| Formula | System | Theory | Voronoi atomic spin population ρ [electrons] |
|---|---|---|---|
| monoclinic hafnium dioxide | O-site C next to Hf-site Y (C_O–Y_Hf), charge 0, spin 1/2, on the O site with 3 Hf at a mean 2.08 Å, about C1 symmetry, nucleus: Y with 6 O at 2.16 to 2.35 Å and 1 C at 2.83 Å, part of the defect, 2.83 Å from the atom with the most spin | PBEsol on HSE06 geometries | 0.004 |